{"compound": "baddeleyite-type hafnium dioxide", "system": "complex of a silicon dopant on a hafnium site and the nitrogen interstitial", "method": "r2SCAN meta-GGA", "metastable transition level above valence band (+5/+4) [eV]": -0.03, "metastable transition level above valence band (+4/+3) [eV]": -0.60, "metastable transition level above valence band (+1/0) [eV]": 1.94, "metastable transition level above valence band (0/-1) [eV]": 1.70, "metastable transition level above valence band (-1/-2) [eV]": 3.95}